Simulation summary

formula, symmetry, case, method, remark, result
Nb2 W1(001) surface, "I4/mmm, No. 139", 14.6 Å slab, PET-OMat-S (machine-learned potential), -, surface energy γ 2.28 J m⁻²
Sc8 Y1, "I4/mmm, No. 139", -, hybrid DFT (HSE06), doubtful: it includes the strain energy of another functional's geometry, formation energy 0.09 eV/atom
Ge1 Mo1 Zr1(100) surface, "Pnma, No. 62", 14.0 Å slab, DFT (LDA), -, D(E) averaged from about 0.2 eV below to about 0.2 eV above EF 0.582 states/eV per atom
BC8 elemental silicon, -, "substitutional ruthenium, 1 in every 64 substituted", DFT (r2SCAN), -, substitution energy 0.25 eV
Ba2 Ga1 In3 O8, "R-3m, No. 166", -, MACE-MPA-0 (machine-learned potential), -, Debye temperature from elastic constants 275.8 K
Ta4MoRuC2N4, Cm, -, vdW-DF, -, D(E) averaged from about 0.4 eV below to about 0.4 eV above EF 0.445 states/eV per atom; enthalpy of mixing ΔH_mix from the Pm end members Ta2MoCN2 and Ta2RuCN2 14.07 meV per atom
Ta2AgPd3Cu2, I4/mmm, -, MACE-MPA-0 (machine-learned potential), -, formation energy -0.14 eV/atom
Fe2 Ga1 Zn1, "P4/mmm, No. 123", "neutral zinc vacancy defect, 32 atoms/cell", DFT (PBEsol), -, D(E) averaged from about 0.4 eV below to about 0.4 eV above EF 0.744 states/eV per atom; spin polarisation in the vicinity of the Fermi level -57.33 %; M_tot per cell 34.36 Bohr magnetons; largest local magnetic moment (spin contribution) 2.215 Bohr magnetons
Br3 Cl3 K2 S1, "Fmm2, No. 42", -, WC, doubtful, directionally averaged hole effective mass (harmonic mean) 0.968 m₀
K2CdGeSe2S2, C2, -, mTASK, -, calculated band gap Eg 3.61 eV
Nb1 Pt1 Si1, "Pnma, No. 62", "substitutional silver impurity at the platinum site, 1 in every 8 substituted", HSE12s, -, D(E) averaged from about 0.4 eV below to about 0.4 eV above EF 0.407 states/eV per atom
NbMo3S2Se6, Cm, -, HSE06+D3(BJ), -, D(E) averaged from about 0.4 eV below to about 0.4 eV above EF 0.200 states/eV per atom